Computed values

the reaction (CH3)2NNH2* → N(CH3)2* + NH2* on Ir(111) precovered with 2.5 Me-amd per nm² (1.61 nm² cell, Me-amd: N,N'-dimethylacetamidinate) was studied in rev-vdW-DF2 (remark: this method missed its lab check on clean surfaces' barriers; any barrier to entering the layer is left out), where its energy of the transition state relative to the gas-phase reactant equals -0.82 eV.